Simulation summary

the gas-phase dissociative electron attachment e⁻ + ZrPh(OMe)3 → Zr(OMe)3 + Ph⁻ by ωB97M-V//ωB97X-D3(BJ) (remark: not checked against measurements) => minimum energy thermochemically required for the reaction at 0 K 2.41 eV
gas-phase ion-pair formation e⁻ + Te(OiPr)2 → Te(OiPr)⁻ + OiPr⁺ (rearranged) + e⁻ by PBE0-D3(BJ)//ωB97X-D3(BJ) (remark: not checked against measurements) => minimum energy thermochemically required for the reaction at 0 K 6.15 eV
gas-phase dissociative ionization e⁻ + AlCl(NMe2)2 → Al(NMe2)2⁺ + Cl + 2 e⁻ by CCSD(T)//ωB97X-D3(BJ) (remark: not checked against measurements) => minimum energy thermochemically required for the reaction at 0 K 11.51 eV
gas-phase dissociative electron attachment e⁻ + MnCp(CO)2(CNMe) → Mn(CO)2(CNMe)⁻ + Cp, CNMe: methyl isocyanide by ωB97M-V//ωB97X-D3(BJ) (remark: not checked against measurements; the double hybrid and the other functionals disagree; spin-contaminated) => minimum energy thermochemically required for the reaction at 0 K 3.38 eV